Computed values

loss of one F atom from adsorbed MoOF4 to the Mo(110) surface, leaving MoOF3* and F*, at a fluorine precoverage of 10.7 atoms per nm², simulation cell of 1.12 nm² in the surface plane; rev-vdW-DF2 (remark: this method missed its lab check on clean surfaces' barriers; the layer rearranges into a higher form than its reference, and a lower one may exist; an adsorbed state may be short-lived; the layer has a lower arrangement that the search missed); activation barrier from the adsorbed reactant: 0.17 eV
surface decomposition of CH3CH(CH3)NH2* to CH3CH(CH2)NH2* + H* on the Al termination of NiAl(100); r2SCAN+rVV10//rev-vdW-DF2 (remark: the same calculation in rev-vdW-DF2 missed its lab check); activation barrier from the adsorbed reactant: 1.00 eV; energy of the transition state relative to the gas-phase reactant: -0.62 eV
reaction Ir(Me-amd)(CO)2* → Ir(CO)2* + Me-amd* on Ir(111) precovered with 5.0 C2H5 per nm², 1.61 nm² cell, Me-amd: N,N'-dimethylacetamidinate; optB88-vdW//rev-vdW-DF2 (remark: the same calculation in rev-vdW-DF2 missed its lab check on clean surfaces' barriers; the barrier may be far too high, as the path may not begin at the reactant's lowest pose; the saddle has no imaginary mode on a rigid slab; the saddle is mainly another motion than the bond's breaking); activation barrier from the adsorbed reactant: 1.49 eV; energy of the transition state relative to the gas-phase reactant: 0.19 eV; energy of the transition state less that on the clean surface, both relative to the gas: 3.22 eV
the reaction CH3CH2I* → C2H5* + I* on Ru(0001) precovered with 1.9 (MeCp) per nm², 1.59 nm² cell; RPBE//rev-vdW-DF2 (remark: further bonds break past the saddle); activation barrier from the adsorbed reactant: 0.25 eV; reverse activation barrier from the separately adsorbed products: 1.51 eV
CH3CH2OH(ads) → CH3CH2O(ads) + H(ads) on Me-amd-precovered (2.5 nm⁻²) Rh(111), 1.57 nm² cell, Me-amd: N,N'-dimethylacetamidinate; optB88-vdW//rev-vdW-DF2 (remark: the same calculation in rev-vdW-DF2 missed its lab check on clean surfaces' barriers); activation barrier from the adsorbed reactant: 0.78 eV; reverse activation barrier from the separately adsorbed products: 0.82 eV
reaction Cu(Me-amd)* → Cu(CH3NC(CH3)NCH2)* + H* on Al-terminated θ-CuAl2(001) precovered with 6.2 C2H5 per nm², 1.46 nm² cell, Me-amd: N,N'-dimethylacetamidinate; r2SCAN+rVV10//rev-vdW-DF2 (remark: the same calculation in rev-vdW-DF2 missed its lab check on clean surfaces' barriers; the surface itself rearranges; the layer rearranges into a higher form than its reference, and a lower one may exist; the layer has a lower arrangement that the search missed); activation barrier from the adsorbed reactant: 1.60 eV
SiHI2* dissociation to SiI2* and H* on C54-phase TiSi2(131) with mixed Si/Ti termination (indexed with a < b < c); rev-vdW-DF2 (remark: this method missed its lab check; a lower path, on which other bonds change too, may exist); activation barrier from the adsorbed reactant: 1.17 eV
the reaction Hf(NH3)CpCl3* → Hf(NH3)CpCl2* + Cl* on Hf/N-terminated HfN(100); r2SCAN+rVV10//rev-vdW-DF2 (remark: the same calculation in rev-vdW-DF2 missed its lab check; an adsorbate's ring lies on the surface, and has nearly left its metal; the top lies below the separated reactants or products); activation barrier from the adsorbed reactant: 0.62 eV
surface decomposition of SiBr2* to SiBr* + Br* on the Si termination of Mo5Si3(110); optB88-vdW//rev-vdW-DF2 (remark: the same calculation in rev-vdW-DF2 missed its lab check); activation barrier from the adsorbed reactant: 0.60 eV; energy of the transition state relative to the gas-phase reactant: -2.03 eV
reaction Co(iPr-amd)2* → Co(iPr-amd)* + iPr-amd* on Co/Si-terminated CoSi(100) precovered with 10.2 H per nm², 1.56 nm² cell, iPr-amd: N,N'-diisopropylacetamidinate; optB88-vdW//rev-vdW-DF2 (remark: the same calculation in rev-vdW-DF2 missed its lab check on clean surfaces' barriers; close to its periodic image, so may depend on the cell's size; only an estimate, as no saddle converged); activation barrier from the adsorbed reactant: 0.00 eV
elementary step SiBrCH3* → SiCH3* + Br* on the Si-terminated ZrSi2(021) surface, axes c < a < b; optB88-vdW//rev-vdW-DF2 (remark: the same calculation in rev-vdW-DF2 missed its lab check); activation barrier from the adsorbed reactant: 0.22 eV
reaction SiHC(CH3)(NCH3)2* → Me-amd* + SiH* on Ni/Si-terminated NiSi(010) (axes b < a < c), Me-amd: N,N'-dimethylacetamidinate; rev-vdW-DF2 (remark: this method missed its lab check); activation barrier from the adsorbed reactant: 0.33 eV
the reaction Mo((CH3)3CN)2(N(CH3)2)2* → Mo((CH3)3CN)2(CH3NCH2)(N(CH3)2)* + H* on Si-terminated tetragonal MoSi2(112) precovered with 1.8 (CH3)3CN per nm², 1.65 nm² cell; rev-vdW-DF2 (remark: this method missed its lab check on clean surfaces' barriers; the surface itself rearranges; the barrier may be far too high, as the path may not begin at the reactant's lowest pose; only an estimate, as no saddle converged); activation barrier from the adsorbed reactant: 0.78 eV
AlH2(Me-amd)* → AlH2* + Me-amd* on RuAl(110) (Al/Ru termination), Me-amd: N,N'-dimethylacetamidinate; r2SCAN+rVV10//rev-vdW-DF2 (remark: the same calculation in rev-vdW-DF2 missed its lab check; only an estimate, as no saddle converged; the slab's lower magnetic state isn't used; further bonds break past the saddle); activation barrier from the adsorbed reactant: 1.60 eV; energy of the transition state relative to the gas-phase reactant: -2.82 eV
reaction CN* → C* + N* on Si-terminated HfSi(210) (axes b < c < a); r2SCAN+rVV10//rev-vdW-DF2 (remark: the same calculation in rev-vdW-DF2 missed its lab check; the surface itself rearranges); activation barrier from the adsorbed reactant: 0.99 eV
the reaction Al(Me-amd)(C2H5)* → Al(C2H5)* + Me-amd* on Al/Cu-terminated η2-CuAl(001) (axes b < c < a), Me-amd: N,N'-dimethylacetamidinate; RPBE//rev-vdW-DF2; activation barrier from the adsorbed reactant: 0.80 eV
Mo((CH3)3CN)2(NH2)* → Mo((CH3)3CN)2* + NH2* on Mo/N-terminated β-Mo2N(001); RPBE//rev-vdW-DF2 (remark: the program warned about an electronic state); activation barrier from the adsorbed reactant: 0.48 eV
H loss from SiH3CH3* to give SiH2CH3* and H* on the Si-terminated (111) facet of NiSi2 already carrying 15.6 Ni adatoms per nm², simulation cell of 1.15 nm² in the surface plane; optB88-vdW//rev-vdW-DF2 (remark: the same calculation in rev-vdW-DF2 missed its lab check on clean surfaces' barriers); activation barrier from the adsorbed reactant: 0.10 eV; reverse activation barrier from the separately adsorbed products: 0.07 eV; energy of the transition state relative to the gas-phase reactant: -1.29 eV
elementary step cyclo[CCHCH2CHCCHCH2CH]* → cyclo[CCCH2CHCCHCH2CH]* + H* on the Pt(111) surface; RPBE//rev-vdW-DF2; activation barrier from the adsorbed reactant: 1.14 eV
the reaction H2* → 2 H* on Al-terminated Al3Ta(110) precovered with 2.9 I per nm², 1.4 nm² cell; rev-vdW-DF2 (remark: this method missed its lab check on clean surfaces' barriers; the saddle is mainly another motion than the bond's breaking); activation barrier from the adsorbed reactant: 0.71 eV; reverse activation barrier from the separately adsorbed products: 1.25 eV; energy of the transition state relative to the gas-phase reactant: 0.65 eV
reaction TaCp(NH)* → Ta(NH)* + (Cp)* on N-terminated ε-TaN(10-11); optB88-vdW//rev-vdW-DF2 (remark: the same calculation in rev-vdW-DF2 missed its lab check; the saddle has no imaginary mode on a rigid slab; a much lower path may exist); activation barrier from the adsorbed reactant: 2.61 eV